{"formula": "Cs2HgS", "sg": "Fm-3m, no. 225", "xc": "DFT-r2SCAN", "formation energy [eV per atom]": -0.86}
{"formula": "MgCuAl4O8", "sg": "F-43m, no. 216", "case": "+2% [001] uniaxial strain, lateral dimensions fixed", "xc": "DFT-PBEsol", "mean distance to the nearest neighbour [Å]": 1.928, "shortest distance from Al to its first shell of neighbours [Å]": 1.917, "longest distance from Al to its first shell of neighbours [Å]": 1.946}
{"formula": "LiYZn6P5", "sg": "I4mm, no. 107", "xc": "DFT (LDA)", "density of states within about 0.4 eV of the Fermi level [states/eV per atom]": 0.228}
{"formula": "SrAl2TiO6", "sg": "R32, no. 155", "xc": "DFT-r2SCAN", "mean electron effective mass [electron masses]": 1.51}